First-principles data

With vdW-DF2, we obtain for Mo(NMe2)4 adsorbed on bare RuO2(110) (non-dissociative adsorption, θ = 0.85 nm⁻²) (remark: at best metastable, as a reacted form is lower in r2SCAN+rVV10) a shortest bond length between an Mo atom of the adsorbate and an Ru atom of the surface of 2.71 Å.
With r²SCAN+rVV10, we obtain for Mo(NMe2)4 adsorbed on bare Ru(0001) (non-dissociative adsorption, θ = 0.99 nm⁻²) a shortest bond length between an Mo atom of the adsorbate and an Ru atom of the surface of 2.57 Å, a shortest bond length between an N atom of the adsorbate and an Ru atom of the surface of 2.13 Å, a shortest bond length between an H atom of the adsorbate and an Ru atom of the surface of 2.03 Å, a largest change in Mo-N bond length on adsorption of 0.192 Å, a largest change in C-H bond length on adsorption of 0.037 Å and a largest change in C-N bond length on adsorption of 0.016 Å.